Simulation summary

| Crystal | Symmetry | Theory | Remark | n_i(300 K) [cm^-3] | n_i(600 K) [cm^-3] | n_i(900 K) [cm^-3] |
|---|---|---|---|---|---|---|
| HgGeSe | #156 | r2SCAN+SOC | The undoped crystal's own electrons and holes change the coefficient by 10 μV/K or more up to 10¹⁹ per cm³ at 300 K, up to 10²⁰ at 600 K and up to 10²⁰ at 900 K, and the second set's often at heavier doping and lower temperature too. Those values, of which some even have their sign reversed, hang on the gap, and on giving electrons and holes the same relaxation time. r2SCAN usually makes a gap too narrow. HSE06 gives these bands a gap of 0.20 eV | 2.2e+18 | 1.5e+19 | 3.9e+19 |
| BaInGeF | #129 | HSE06+SOC | - | 1.6e+20 | 2.3e+20 | 3e+20 |
| SmPdAs | #186 | r2SCAN+SOC | The undoped crystal's own electrons and holes change the coefficient by 10 μV/K or more up to 10²⁰ per cm³ at 300 K, up to 10²⁰ at 600 K and up to 10²¹ at 900 K, and the second set's often at heavier doping and lower temperature too. Those values, of which some even have their sign reversed, hang on the overlap, and on giving electrons and holes the same relaxation time. r2SCAN can close a real gap. In the DFT code and without spin-orbit coupling, HSE06 gives these bands no gap | 4.3e+20 | 5.3e+20 | 6.6e+20 |
| NbIrSi | #62 | r2SCAN+SOC | The undoped crystal's own electrons and holes change the coefficient by 10 μV/K or more up to 10²¹ per cm³ at 300 K, up to 10²¹ at 600 K and up to 10²¹ at 900 K, and the second set's often at heavier doping and lower temperature too. Those values, of which some even have their sign reversed, hang on the overlap, and on giving electrons and holes the same relaxation time. HSE06 gives these bands no gap | 6.7e+20 | 8e+20 | 1.1e+21 |